Computed values

With r2SCAN, we obtain for molybdenum diarsenide in C2/m a maximum ρλ over the transport axes of 46.9 ×10⁻¹⁶ Ω m².
With r2SCAN, we obtain for CaIn$_3$ in I4/mmm a maximum ρλ over the transport axes of 12.1 ×10⁻¹⁶ Ω m².
Calculations on Ca$_4$RhSr in Immm with r2SCAN yield a maximum ρλ over the transport axes of 29.4 ×10⁻¹⁶ Ω m².
Calculations on CaLa$_6$Sc in P4/mmm with r2SCAN yield a maximum ρλ over the transport axes of 52.4 ×10⁻¹⁶ Ω m².
Calculations on Pd15In4Bi in P4/mmm with r2SCAN yield a maximum ρλ over the transport axes of 24.8 ×10⁻¹⁶ Ω m².
Calculations on Ca$_2$NPdSr in P4/mmm with r2SCAN yield a maximum ρλ over the transport axes of 22.3 ×10⁻¹⁶ Ω m².
Calculations on Ga$_3$SrZn in I-4m2 with r2SCAN yield a maximum ρλ over the transport axes of 29.5 ×10⁻¹⁶ Ω m².
With r2SCAN, we obtain for ordered Ta$_{0.0625}$Nb$_{0.9375}$ in Cmmm a maximum ρλ over the transport axes of 5.65 ×10⁻¹⁶ Ω m².